First-principles data

With r²SCAN+U, we obtain for Mg2Nb2VO8 (C2/c, monoclinic) a formation energy per atom of -2.94 eV/atom.

With r²SCAN+rVV10, we obtain for GeSi2Te5 (C2/m) a formation energy per atom of -0.03 eV/atom.

With r²SCAN+rVV10, we obtain for AgCuPtS2 (P2, monoclinic) a formation energy per atom of -0.29 eV/atom.

Calculations on Ta3Te5 (P21/m) (no spin) with r²SCAN+rVV10 yield a formation energy per atom of -0.39 eV/atom.

With r2SCAN, we obtain for Na2BeO2 (C2/m) a formation energy per atom of -2.04 eV/atom.

With r2SCAN, we obtain for Na3RuO4 (P2/c, monoclinic) a formation energy per atom of -1.60 eV/atom.

With r2SCAN, we obtain for FeOs4AlB2 (P-6m2, hexagonal) a formation energy per atom of -0.10 eV/atom.

With r²SCAN+rVV10, we obtain for LiMg2BiTe (I212121) a formation energy per atom of -0.67 eV/atom.

Calculations on Ni2Al2O5 (P-1) with r²SCAN+U yield a formation energy per atom of -2.42 eV/atom.

Calculations on CuNi9O10 (P-1, triclinic) with r²SCAN+U+rVV10 yield a formation energy per atom of -1.17 eV/atom.

With r2SCAN, we obtain for TiGe3 (P21/m) a formation energy per atom of -0.26 eV/atom.

With r²SCAN+rVV10, we obtain for CrVTe4 (Pnma, orthorhombic) a formation energy per atom of -0.44 eV/atom.